Simulation summary

Compound, System, Theory, Remark, Result
amorphous HfO₂ surface bearing 6.7 OH groups per nm², "reaction [C8H17O3P]H* + Hf(NMe2)4 → [C8H17O3P]Hf(NMe2)3* + HNMe2 (Hf(NMe2)4 = tetrakis(dimethylamido)hafnium) at a full inhibitor layer of octylphosphonic acid (bound by OctPO3H2 + OH* → PC8H17O3* + H* + H2O; 5.0 per nm²), 10 Pa gas pressure, 1.19 nm² cell", transition-state theory on rev-vdW-DF2//r²SCAN+rVV10, "not checked against measurements; from a constrained structure, not a true saddle; one patch of a glass that a learned potential made; the reference layer relaxed to a lower form; with estimated vibrations", "activation energy of the reaction from the adsorbed state, from the local Arrhenius slope at 250 °C 7.69 eV; log10 of the first-order rate constant for reaction of the adsorbed species, in s⁻¹, at 250 °C -66.5; log10 of the fraction of impinging molecules that react at 250 °C -81.7"
pristine TiN(100), "reaction Mo(CO)6 → Mo(CO)5* + CO* at a full inhibitor layer of butanoic acid (bound by nPrCOOH → C4H7O2* + ½ H2; 5.6 per nm²), 10 Pa gas pressure, 1.78 nm² cell", transition-state theory on rev-vdW-DF2//r²SCAN+rVV10, "not checked against measurements; from a constrained structure, not a true saddle; its electronic state is in doubt; with estimated vibrations", "activation energy of the reaction from the adsorbed state, from the local Arrhenius slope at 250 °C 5.12 eV; log10 of the first-order rate constant for reaction of the adsorbed species, in s⁻¹, at 250 °C -38.7; log10 of the fraction of impinging molecules that react at 250 °C -52.6"
amorphous SiO2 with 4.1 OH per nm², "reaction O-H* + MoO2Cl2 → O-MoO2Cl* + HCl at a full inhibitor layer of (dimethylamino)dimethyl(octyl)silane (bound by SiMe2(nOct)(NMe2) + H* → SiC10H23* + C2H7N; 2.8 per nm²), less one molecule per cell,, 1.45 nm² cell, gas at 10 Pa", transition-state theory on rev-vdW-DF2//r²SCAN+rVV10, not checked against measurements; one patch of a glass that a learned potential made; the reference layer relaxed to a lower form; the slab has a lower form; with estimated vibrations, "activation energy of the reaction from the adsorbed state, from the local Arrhenius slope at 400 °C 0.92 eV; log10 of the first-order rate constant for reaction of the adsorbed species, in s⁻¹, at 400 °C 6.4; log10 of the backward rate constant (s⁻¹) at 400 °C 12.3; log10 of the fraction of impinging molecules that react at 400 °C -8.3"
clean Ru(0001) surface, "reaction HfCp(NMe2)3 → C11H22HfN3* + H* (by C-H scission; HfCp(NMe2)3 = (cyclopentadienyl)tris(dimethylamido)hafnium) at a full inhibitor layer of butyl(dimethylamino)dimethylsilane (bound by SiMe2(nBu)(NMe2) → SiC8H20N* + ½ H2; 1.9 per nm²), 10 Pa gas pressure, 1.57 nm² cell", transition-state theory on rev-vdW-DF2//r²SCAN+rVV10, "not checked against measurements; the inhibitors move aside, over an unknown barrier; with estimated vibrations", "activation energy of the reaction from the adsorbed state, from the local Arrhenius slope at 250 °C 1.24 eV; log10 of the first-order rate constant for reaction of the adsorbed species, in s⁻¹, at 250 °C -3.6; log10 of the fraction of impinging molecules that react at 250 °C -17.3"
0.50 ML O/W(110) in the (2×1) phase (3-fold hollow sites), "reaction Ru(tmm)(CO)3 → C7H5O3Ru* + H* (by C-H scission, on the surface's metal atoms; Ru(tmm)(CO)3 = tricarbonyl(trimethylenemethane)ruthenium), 10 Pa gas pressure, 1.13 nm² cell", transition-state theory on r²SCAN+rVV10, "this method missed its lab check on sticking probabilities; a bond of the adsorbed molecule is much longer than in the gas; a lower, reacted state exists; a structure isn't fully relaxed; the saddle may be that of another motion", "activation energy of the reaction from the adsorbed state, from the local Arrhenius slope at 250 °C 1.18 eV; log₁₀ of the Arrhenius prefactor for the surface reaction starting from the adsorbed state, in s⁻¹, at 250 °C 14.7; log10 of the first-order rate constant for reaction of the adsorbed species, in s⁻¹, at 250 °C 3.3"
clean Cu(111) surface, "reaction [C6H5S]* + HfCl4 → Cl* + [C6H5S]HfCl3 at a full inhibitor layer of benzenethiol (bound by PhSH → C6H5S* + ½ H2; 5.4 per nm²), 10 Pa gas pressure, 1.48 nm² cell", transition-state theory on rev-vdW-DF2//r²SCAN+rVV10, "not checked against measurements; from a constrained structure, not a true saddle; the top may be a constrained point on the way into the layer; with estimated vibrations", "activation energy of the reaction from the adsorbed state, from the local Arrhenius slope at 250 °C 1.25 eV; log10 of the first-order rate constant for reaction of the adsorbed species, in s⁻¹, at 250 °C 0.7; log10 of the backward rate constant (s⁻¹) at 250 °C 7.2; log10 of the fraction of impinging molecules that react at 250 °C -13.7"